{"compound": "HfTe5 (010) on a Bi4O7 (100) substrate, coincidence cell 2", "method": "r²SCAN+rVV10", "minimum atom–atom distance between film and substrate [Å]": 1.89, "interface dipole potential [eV]": -1.38}
{"compound": "Pnma NiGe(001) on Pnnm FeAs2(010)", "method": "r²SCAN+rVV10", "minimum atom–atom distance between film and substrate [Å]": 2.32, "interface dipole potential [eV]": -0.530}
{"compound": "Ni3P (101) on an AlTaO4 (010) substrate", "method": "r²SCAN+rVV10", "minimum atom–atom distance between film and substrate [Å]": 1.97, "interface dipole potential [eV]": 0.704}
{"compound": "CuS2 (100) on a MgO (100) substrate", "method": "r²SCAN+rVV10", "minimum atom–atom distance between film and substrate [Å]": 2.79, "interface dipole potential [eV]": 0.220}
{"compound": "Nb (100) on a HfGeO4 (001) substrate", "method": "r²SCAN+rVV10", "minimum atom–atom distance between film and substrate [Å]": 2.21, "interface dipole potential [eV]": -0.404}
{"compound": "NiAl (110) on a BaSiO3 (001) substrate", "method": "r²SCAN+rVV10", "minimum atom–atom distance between film and substrate [Å]": 1.85, "interface dipole potential [eV]": 2.51}
{"compound": "Fm-3m PrH2(110) on Cm AlGa3N4(010) [wurtzite (11-20)]", "method": "r²SCAN+rVV10", "minimum atom–atom distance between film and substrate [Å]": 1.71, "interface dipole potential [eV]": -2.08}
{"compound": "RuP2 (101) on an InP (100) substrate", "method": "r²SCAN+rVV10", "minimum atom–atom distance between film and substrate [Å]": 2.11, "interface dipole potential [eV]": -0.717}
{"compound": "Pm-3m VTc(111) on Pnma BiF3(100)", "method": "r²SCAN+rVV10", "minimum atom–atom distance between film and substrate [Å]": 1.79, "interface dipole potential [eV]": -2.64}
{"compound": "Ni (100) on a Sr3SiO5 (100) substrate", "method": "r²SCAN+rVV10", "minimum atom–atom distance between film and substrate [Å]": 1.99, "interface dipole potential [eV]": 2.90}
{"compound": "Fd-3m HfW2(111) on P63mc BeO(0001)A", "method": "r²SCAN+rVV10", "minimum atom–atom distance between film and substrate [Å]": 2.29, "interface dipole potential [eV]": 1.01}
{"compound": "rock-salt NbN (100) on an As2Te3 (001) substrate", "method": "r²SCAN+rVV10", "minimum atom–atom distance between film and substrate [Å]": 2.72, "interface dipole potential [eV]": -1.41}
{"compound": "TaS2 (0001) on a Sr2PdO3 (101) substrate", "method": "r²SCAN+rVV10", "minimum atom–atom distance between film and substrate [Å]": 2.87, "interface dipole potential [eV]": 3.84}
{"compound": "Ti2GaN (0001) on a MgO (100) substrate", "method": "r²SCAN+rVV10", "minimum atom–atom distance between film and substrate [Å]": 2.43, "interface dipole potential [eV]": 2.71}
{"compound": "Nb3Si2 (110) on a KMgF3 (110) substrate", "method": "r²SCAN+rVV10", "minimum atom–atom distance between film and substrate [Å]": 1.83, "interface dipole potential [eV]": 1.34}
{"compound": "P-3m1 Sc2C(0001) on P6322 BaAl2O4(0001)", "method": "r²SCAN+rVV10", "minimum atom–atom distance between film and substrate [Å]": 2.20, "interface dipole potential [eV]": 1.85}
{"compound": "P6/mmm CoSn(0001) on P-4m2 InGaSb2(100) [zincblende (110)]", "method": "r²SCAN+rVV10", "minimum atom–atom distance between film and substrate [Å]": 2.32, "interface dipole potential [eV]": 0.197}
{"compound": "Pm-3m LaZn(110) on Ibam SiSe2(110), fit 2", "method": "r²SCAN+rVV10", "minimum atom–atom distance between film and substrate [Å]": 2.54, "interface dipole potential [eV]": -1.08}
{"compound": "Al (100) on an AgGaSe2 (110) substrate", "method": "r²SCAN+rVV10", "minimum atom–atom distance between film and substrate [Å]": 2.45, "interface dipole potential [eV]": -0.466}
{"compound": "LaMg (100) on a Ba2ZnO3 (001) substrate", "method": "r²SCAN+rVV10", "minimum atom–atom distance between film and substrate [Å]": 2.14, "interface dipole potential [eV]": 1.54}
{"compound": "Co2MnGe (100) on a CaZrO3 (010) substrate", "method": "r²SCAN+rVV10", "minimum atom–atom distance between film and substrate [Å]": 1.89, "interface dipole potential [eV]": 0.726}
{"compound": "Er (0001) on an AlN (0001)B substrate, coincidence cell 2", "method": "r²SCAN+rVV10", "minimum atom–atom distance between film and substrate [Å]": 2.41, "interface dipole potential [eV]": 0.985}
{"compound": "Mo2GaC (0001) on a K2PtS2 (011) substrate", "method": "r²SCAN+rVV10", "minimum atom–atom distance between film and substrate [Å]": 2.43, "interface dipole potential [eV]": 3.21}
{"compound": "Ti2AlN (0001) on a WS2 (0001) substrate", "method": "r²SCAN+rVV10", "minimum atom–atom distance between film and substrate [Å]": 2.39, "interface dipole potential [eV]": 0.239}